crystal; system; functional; remark; Br binding energy at fixed charge state q = 0 (free-atom reference, positive = bound) [eV]; binding energy relative to an isolated Br atom (positive if bound) with the Fermi level at the valence band maximum of Si0.75Ge0.25 [eV]; Br binding energy Eb (free-atom reference, positive if bound, EF at Si0.75Ge0.25 midgap) [eV]; Br binding energy relative to the gas-phase atom (positive when bound, electron chemical potential at the Si0.75Ge0.25 CBM) [eV]
a Si dangling bond (backed by one Ge, one O and one Si) with added Br near the interface of HfO2/SiO2 on Si0.75Ge0.25(001) strained to Si; 0.6 Å into the Si0.75Ge0.25 from interface 1, the upper (001) face of Si0.75Ge0.25 against SiO2; hybrid DFT (HSE06); "one site in one model; the site was built around H, so may be tight; a lower structure may be missing; not checked against measurements"; 2.93; 2.66; 2.93; 2.93